Crystal	Space group	Theory	Remark	Result
Y2FeIr4B4	Fmmm	r2SCAN	-	elastic tensor component C44 122 GPa; elastic tensor component C55 116 GPa; elastic tensor component C66 117 GPa
K2LiGaBi2	Ibam	r2SCAN+rVV10	-	elastic tensor component C11 44.6 GPa; elastic tensor component C12 14.9 GPa; elastic tensor component C13 7.8 GPa; elastic tensor component C22 33.1 GPa; elastic tensor component C23 12.3 GPa; elastic tensor component C33 44.3 GPa
Y3Ag2Zn4	C2/m	r2SCAN	-	elastic tensor component C11 115 GPa; elastic tensor component C12 58.8 GPa; elastic tensor component C13 49.3 GPa; elastic tensor component C22 138 GPa; elastic tensor component C23 59.9 GPa; elastic tensor component C33 105 GPa
RbWOBr4	C2/m	r2SCAN+U+rVV10	-	elastic tensor component C44 19.4 GPa; elastic tensor component C55 8.6 GPa; elastic tensor component C66 12.3 GPa; elastic tensor component C15 -2.7 GPa; elastic tensor component C25 -1.3 GPa; elastic tensor component C35 -1.3 GPa
C7H5Cl2O2Re	P21/m	r2SCAN+rVV10	-	elastic tensor component C46 0.4 GPa
TlVO2(SO4)·3H2O	P21	r2SCAN	-	elastic tensor component C44 12.8 GPa; elastic tensor component C55 16.5 GPa; elastic tensor component C66 15.4 GPa; elastic tensor component C15 -4.8 GPa; elastic tensor component C25 -3.1 GPa; elastic tensor component C35 3.6 GPa
EuSnP	P4/nmm	r2SCAN+rVV10	-	elastic tensor component C11 96.2 GPa; elastic tensor component C12 47.1 GPa; elastic tensor component C13 10.2 GPa; elastic tensor component C33 157 GPa; elastic tensor component C44 23.1 GPa; elastic tensor component C66 60.3 GPa
Pd6CuGa	P4/mmm	r2SCAN	elastically unstable	elastic tensor component C11 253 GPa; elastic tensor component C12 118 GPa; elastic tensor component C13 162 GPa; elastic tensor component C33 159 GPa; elastic tensor component C44 62.5 GPa; elastic tensor component C66 -1.9 GPa
Mn3Fe2Sn(PO4)6	P1	r2SCAN+U	-	elastic tensor component C44 57.6 GPa; elastic tensor component C55 51.0 GPa; elastic tensor component C66 58.2 GPa; elastic tensor component C14 -6.4 GPa; elastic tensor component C15 7.1 GPa; elastic tensor component C16 2.6 GPa
Y3ONS2	C2/m	r2SCAN	-	elastic tensor component C11 161 GPa; elastic tensor component C12 53.5 GPa; elastic tensor component C13 45.6 GPa; elastic tensor component C22 185 GPa; elastic tensor component C23 62.9 GPa; elastic tensor component C33 160 GPa
Cu3GeO4	Pmn21	r2SCAN	-	elastic tensor component C44 5.0 GPa; elastic tensor component C55 14.5 GPa; elastic tensor component C66 50.1 GPa
C3H8Cl5N2NaO2Os	P-1	r2SCAN+rVV10	-	elastic tensor component C45 0.7 GPa; elastic tensor component C46 -0.1 GPa; elastic tensor component C56 0.1 GPa
K3GeSe3	C2/m	r2SCAN+rVV10	-	elastic tensor component C46 -1.6 GPa
Cr3Se3S	Cm	r2SCAN	-	elastic tensor component C11 132 GPa; elastic tensor component C12 53.7 GPa; elastic tensor component C13 35.4 GPa; elastic tensor component C22 141 GPa; elastic tensor component C23 41.6 GPa; elastic tensor component C33 123 GPa
ZrNiZn	P-62m	r2SCAN	-	elastic tensor component C11 204 GPa; elastic tensor component C12 105 GPa; elastic tensor component C13 129 GPa; elastic tensor component C33 165 GPa; elastic tensor component C44 72.9 GPa
zinc orthostannate	Cmmm	r2SCAN	-	elastic tensor component C11 234 GPa; elastic tensor component C12 108 GPa; elastic tensor component C13 67.9 GPa; elastic tensor component C22 298 GPa; elastic tensor component C23 178 GPa; elastic tensor component C33 336 GPa
C12H24CuN10O8	P-1	r2SCAN+rVV10	-	elastic tensor component C24 22.1 GPa; elastic tensor component C25 1.8 GPa; elastic tensor component C26 0.7 GPa; elastic tensor component C34 26.2 GPa; elastic tensor component C35 3.0 GPa; elastic tensor component C36 0.9 GPa
Zn2MnNbO6	P1	r2SCAN+U	-	elastic tensor component C44 65.1 GPa; elastic tensor component C55 77.5 GPa; elastic tensor component C66 86.8 GPa; elastic tensor component C14 11.7 GPa; elastic tensor component C15 -15.7 GPa; elastic tensor component C16 21.1 GPa
Cs2LiNp3O12	R-3m	r2SCAN	-	elastic tensor component C11 121 GPa; elastic tensor component C12 44.9 GPa; elastic tensor component C13 19.2 GPa; elastic tensor component C33 58.7 GPa; elastic tensor component C44 16.4 GPa; elastic tensor component C14 -2.6 GPa
Ag2InAsTe4	I-4	r2SCAN+rVV10	elastically unstable	elastic tensor component C11 50.9 GPa; elastic tensor component C12 41.9 GPa; elastic tensor component C13 40.0 GPa; elastic tensor component C33 48.5 GPa; elastic tensor component C44 -7.1 GPa; elastic tensor component C66 6.4 GPa
La2Pt2In	Cmmm	r2SCAN	-	elastic tensor component C44 22.3 GPa; elastic tensor component C55 43.3 GPa; elastic tensor component C66 38.0 GPa
tantalum oxyphosphate	Cc	r2SCAN	-	elastic tensor component C11 318 GPa; elastic tensor component C12 68.3 GPa; elastic tensor component C13 124 GPa; elastic tensor component C22 61.0 GPa; elastic tensor component C23 17.8 GPa; elastic tensor component C33 220 GPa
PuCoC2	Amm2	r2SCAN	-	elastic tensor component C44 146 GPa; elastic tensor component C55 80.9 GPa; elastic tensor component C66 90.8 GPa
K2MgMo2O8·2H2O	P-1	r2SCAN	-	elastic tensor component C11 90.2 GPa; elastic tensor component C12 27.2 GPa; elastic tensor component C13 13.0 GPa; elastic tensor component C22 70.1 GPa; elastic tensor component C23 18.8 GPa; elastic tensor component C33 71.0 GPa